First-principles data

compound & space group & case & functional & remark & substitution energy E$_{sub}$ [eV] \\
\hline
stannite CZGSe & - & Ti$_\text{Ge}$, 1 in 4 & MACE-MPA-0 (machine-learned potential) & - & -1.93 \\
Ag2GeTe3 & Cc & Ga substituting for Ge, 1 in 6 & HSE06 & doubtful: it includes the strain energy of another functional's geometry & -0.59 \\
intermetallic ZrIr$_2$Zn & Fm$\bar{3}$m & Ru$_\text{Ir}$, 1 in 16 & r2SCAN+SOC & - & 0.33 \\
intermetallic Pt$_9$In$_2$Bi & P4/mmm & As$_\text{Bi}$, 1 in 4 & r2SCAN & - & 0.14 \\
δ-tungsten mononitride & P$\bar{6}$m2 & Rh$_\text{W}$, 1 in 18 & HSE06 & - & -0.80 \\
YSc2N3 & Cmcm & As substituting for N (next to 2 Sc and 3 Y), 1 in 18 & PBEsol & - & 3.47 \\
Ni3In & Pm-3m & Sb substituting for In, 1 in 8 & LDA & doubtful: it includes the strain energy of another functional's geometry & -0.41 \\
intermetallic BaCaAu$_2$ & P4/mmm & Sr$_\text{Ca}$, 1 in 8 & PET-MAD-S 1.6 (machine-learned potential) & - & 0.06 \\
Cd$_2$S$_2$SeZn & R3 & P$_\text{Se}$ (next to 4 Cd), 1 in 4 & PBEsol & - & 2.02 \\
intermetallic TiMnPtAl & F$\bar{4}$3m & Sc$_\text{Ti}$, 1 in 8 & r2SCAN & doubtful & 0.72 \\
As$_4$CuGe$_3$ & Pmn2$_1$ & P$_\text{As}$ (site 1 of 3), 1 in 16 & PBEsol & - & -0.17 \\
CrB-type niobium monoboride & Cmcm & Ir$_\text{Nb}$, 1 in 14 & MS-B86bl & doubtful: it includes the strain energy of another functional's geometry & 1.91 \\